Calculated properties

Task: estimate the DD-r2SCANH result for a N$_{\mathrm{S}}$ center (next to 6 Sr) in Sr$_{3}$CaS$_{4}$ (No. 123) (1 in every 16 substituted) (remark: doubtful).
Answer: theoretical widest gap near the Fermi level 3.084 eV

Q: What does r2SCAN+SOC give for a neutral Vac$_{\mathrm{In}}$ center (7-fold site) in Ba$_{3}$Mg$_{2}$In$_{7}$ (No. 12) (36 atoms/cell)?
A: The density of states within about 0.4 eV of the Fermi level is 0.440 states/eV per atom.

Task: estimate the MACE-MPA-0 (machine-learned potential) result for a neutral Pt$_{\mathrm{i}}$ center in La$_{3}$Pt$_{2}$NiZn$_{3}$ (No. 189) (27-atom cell, μ$_{i}$ = μ$_{i}$(pure element)).
Answer: formation energy -0.4 eV

Task: estimate the PET-MAD-S 1.6 (machine-learned potential) result for a Sr$_{\mathrm{Ba}}$ center in Ba$_{2}$Cu$_{6}$P$_{3}$ (No. 189) (1 in every 6 substituted).
Answer: substitution energy 0.2 eV

Task: estimate the EAM (force field) result for PtCu$_{4}$Ni$_{2}$ (No. 2).
Answer: shear modulus (Hill average) 67.75 GPa, Young's modulus (Hill average) 179.0 GPa, highest zone-centre vibration of the computed cell 277.7 cm⁻¹, energy of mixing from PtNi6 and PtCu6 in the R-3 structure 8.886 meV/atom, Poisson's ratio (Hill average) 0.321 and longitudinal speed of sound in a polycrystal 4.690 km/s

Q: What does DFT-r2SCAN give for an Au$_{\mathrm{Pt}}$ center in L12 Pt$_{3}$Sn (No. 221) (doped with 3.7% gold)?
A: The density of states within about 0.4 eV of the Fermi level is 0.278 states/eV per atom.

Task: estimate the DFT-PBEsol result for a neutral O$_{\mathrm{i}}$ center in La$_{2}$ScAlO$_{6}$ (No. 146) (30-atom cell, μ$_{i}$ = μ$_{i}$(pure element)).
Answer: formation energy 0.3 eV

Q: What does DFT-PBEsol give for a (110)-cut slab of TiRuRhZn (around 8 Å in thickness)?
A: The density of states within about 0.2 eV of the Fermi level is 0.632 states/eV per atom.